r2SCAN+rVV10 run on OH-terminated m-HfO2(-111) (terminal OH: 2.3 nm⁻², bridging OH: 2.3 nm⁻²), surface O atom (bonded to H and Hf, and to Al of the adsorbate; 0.1 Å above the adsorbate-free surface's top heavy atom) beside the adsorbed product of the step O-H* + AlMe3 → O-AlMe2* + CH4, coverage 0.76 × 10¹⁴ cm⁻² (remark: the product may have lower forms) finished: bonded O–H distance = 0.96 Å, bonded O–Hf distance = 2.17 Å, d(O–Al_ads) = 1.85 Å
r2SCAN+rVV10 run on hydroxylated wurtzite ZnO(0001) surface with 5.6 OH per nm² in bridge sites, surface O atom (bonded to H and Zn, and to Si of the adsorbate; donating an H bond to O; 0.6 Å above the adsorbate-free surface's top heavy atom) beside intact adsorbed Si2H6, coverage 0.92 × 10¹⁴ cm⁻² (remark: the slab has an unscreened polarization field; at best metastable, as a reacted form is lower; a bond of the surface opens) finished: bonded O–H distance = 1.06 Å, bonded O–Zn distance = 2.03 Å, d(O–Si_ads) = 1.69 Å, H···O distance as donor D in D–H···O = 1.47 Å
r2SCAN+rVV10 run on OH-terminated amorphous Al2O3 (7.2 OH nm⁻²), surface O atom (bonded to H and Al, and to Ta of the adsorbate; donating an H bond to O; 0.6 Å below the adsorbate-free surface's top heavy atom) beside intact adsorbed Ta(NMe2)5, coverage 0.45 × 10¹⁴ cm⁻² (remark: one small patch, and a learned potential made the glass; the surface is metastable, as it has a lower form; partly dissociated, with a bond stretched by over 18%; at best metastable, as a reacted form is lower; a bond of the surface opens) finished: bonded O–H distance = 0.97 Å, bonded O–Al distance = 1.86 Å, d(O–Ta_ads) = 2.10 Å, H···O distance as donor D in D–H···O = 1.90 Å
r2SCAN+rVV10 run on am-SiO2 with a surface F concentration of 4.1 at./nm², O atom (bonded to H and P; donating an H bond to F) of intact adsorbed BuPO3H2, coverage 0.69 × 10¹⁴ cm⁻² (remark: one small patch, and a learned potential made the glass; the surface is metastable, as it has a lower form) finished: bonded O–H distance = 0.97 Å, bonded O–P distance = 1.56 Å, H···F distance as donor D in D–H···F = 1.72 Å, vertical offset Δz from the highest non-H atom of the pre-adsorption surface = -1.3 Å